DFT results

We ran HSE06 hybrid DFT on a V_O–2H complex near the a-SiO2/β-Ga2O3(-201) interface (1.0 Å from interface 1 on the β-Ga2O3 side) (remark: one site in one model; this method missed its lab check) and found that its a_iso (69Ga, atom with the most spin, q = +1) is 6062.3 MHz. We ran HSE06 hybrid DFT on an As vacancy near the interface of Al2O3 on As-terminated In0.5Ga0.5As(001) (3.8 Å into the In0.5Ga0.5As from interface 1, the upper As-terminated (001) face of In0.5Ga0.5As against Al2O3, at a site bonded to 2 Ga + 2 In) (remark: one site in one model; this method missed its lab check) and found that its a_iso (69Ga, atom with the most spin, q = 0) is 533.1 MHz.